Simulation summary

* 2H-NbSe₂, Te_Nb, 1 in 8: r2SCAN+D3(BJ) density of states within about 0.4 eV of the Fermi energy 0.561 states/eV per atom
* MgZr₆Bi₂ (#157), neutral v_Bi, 27-atom cell: r2SCAN density of states within about 0.4 eV of the Fermi energy 0.903 states/eV per atom
* TaS2 (R-3m), Pb substituting for Ta, 1 in 8: r2SCAN+D3(BJ) density of states within about 0.4 eV of the Fermi energy 0.441 states/eV per atom
* A15 Cr₃Si, Fe_Si, 1 in 8: r2SCAN density of states within about 0.4 eV of the Fermi energy 0.672 states/eV per atom, spin polarization around the Fermi energy -2.71 %, M_tot per cell 3.093 μ_B, largest local magnetic moment (spin contribution) 2.528 μ_B
* Rh₃Sn₇ (#229): SOGGA density of states within about 0.4 eV of the Fermi energy 0.401 states/eV per atom
* RhPd₈ (#139): r2SCAN density of states within about 0.4 eV of the Fermi energy 1.744 states/eV per atom
* Ru₂RhAl₃ (#123): HSE06 density of states within about 0.4 eV of the Fermi energy 0.418 states/eV per atom
* CoNi3GeSi3 (R3), Al substituting for Ge, 1 in 4: PBEsol density of states within about 0.4 eV of the Fermi energy 0.345 states/eV per atom
* V4C3 (Cmmm), neutral C interstitial, 28-atom cell: TM density of states within about 0.4 eV of the Fermi energy 0.531 states/eV per atom
* Au₄Ag (#12): BEEF-vdW density of states within about 0.4 eV of the Fermi energy 0.268 states/eV per atom
* Ta3WMo8 (P1), neutral Mo vacancy (site 7 of 8), 24-atom cell: PBEsol density of states within about 0.4 eV of the Fermi energy 0.665 states/eV per atom
* Ca₃Ag₂Al₇ (#166): MS-PBEl density of states within about 0.4 eV of the Fermi energy 0.369 states/eV per atom
* Ti₂Te₃ (#148): vdW-DF3-opt2 density of states within about 0.4 eV of the Fermi energy 0.800 states/eV per atom
* Co₅Ni₂Al₇ (#12): HSE06 density of states within about 0.4 eV of the Fermi energy 0.258 states/eV per atom, spin polarization around the Fermi energy 3.96 %, largest local magnetic moment (spin contribution) 1.206 μ_B
* ordered Sn₀.₆Ge₀.₄ (#8): HSE06 density of states within about 0.4 eV of the Fermi energy 0.045 states/eV per atom
* UWC₂ (#62): PBEsol density of states within about 0.4 eV of the Fermi energy 0.929 states/eV per atom
* TaRh2 (P63/mmc), neutral Rh vacancy (14-fold site), 36-atom cell: r2SCAN density of states within about 0.4 eV of the Fermi energy 0.637 states/eV per atom
* Fr₃As (#194): PBEsol (remark: doubtful: the average over energy may be far from the value at the Fermi level itself, and can even change the other way) density of states within about 0.4 eV of the Fermi energy 0.675 states/eV per atom
* Ta4MoSSe9 (Cm): optB88-vdW density of states within about 0.4 eV of the Fermi energy 0.550 states/eV per atom
* Mg₂Ge (#157): MN12-L density of states within about 0.4 eV of the Fermi energy 0.151 states/eV per atom
* Ca₂GaBi₄ (#139), neutral Ca_Bi, 28-atom cell: v2-sregTM density of states within about 0.4 eV of the Fermi energy 0.399 states/eV per atom
* Ta₂VRu₅ (#55): HSE06 density of states within about 0.4 eV of the Fermi energy 0.310 states/eV per atom
* MAX-phase Ti₂AlN, Pt_Al, 25% Pt: r2SCAN+SOC density of states within about 0.4 eV of the Fermi energy 0.457 states/eV per atom
* UAu2Al2 (Cmme), Lu substituting for U, 1 in 6: SOGGA11 (remark: not the ground state) density of states within about 0.4 eV of the Fermi energy 1.307 states/eV per atom, spin polarization around the Fermi energy 60.02 %, M_tot per cell 11.81 μ_B, largest local magnetic moment (spin contribution) 2.272 μ_B
* V₂GaC MAX phase, Al_V, 1 in 16: r2SCAN+rVV10 density of states within about 0.4 eV of the Fermi energy 0.523 states/eV per atom
* YSc₂Al (#99), In_Al, 1 in 8: PBEsol density of states within about 0.4 eV of the Fermi energy 1.191 states/eV per atom
* Cr₂ZnC (#194): mBEEF density of states within about 0.4 eV of the Fermi energy 0.639 states/eV per atom, spin polarization around the Fermi energy 15.24 %
* Ta5WMo6 (Immm), neutral O interstitial, 24-atom cell: PBEsol density of states within about 0.4 eV of the Fermi energy 0.544 states/eV per atom
* MgPt₅P (#123), S_P, 1 in 4: PBEsol density of states within about 0.4 eV of the Fermi energy 0.380 states/eV per atom
* In₂BSb₃ (#119), S_Sb (next to 2 B), 1 in 15: r2SCAN (remark: doubtful: a missing or small moment may come from starting with too little spin, or none) density of states within about 0.4 eV of the Fermi energy 0.145 states/eV per atom
* Pd₁₄CuBi (#38): r2SCAN+SOC density of states within about 0.4 eV of the Fermi energy 1.276 states/eV per atom
* Ir₂Al₃ (#164), neutral Alᵢ, 45-atom cell: LDA density of states within about 0.4 eV of the Fermi energy 0.468 states/eV per atom